At the r²SCAN level, KVH3 (space group P63/mmc) shows a V/N of 15 Å³ per atom. According to r2SCAN+rVV10, VFe3Ni4 (space group Fmmm) has a maximum on-site magnetic moment of 2.89 μB, a J_s of 1.17 T and an absolute value of the spin polarization at E_F of 24 %. At the PBE level, Cs3BO3 (space group P63/m) shows a computed E_g of 1.4 eV. According to r2SCAN+U, BeNiMnO4 (space group P4122) has a mass density of 5.08 g/cc and an energy relative to the most stable decomposition products of 88 meV per atom.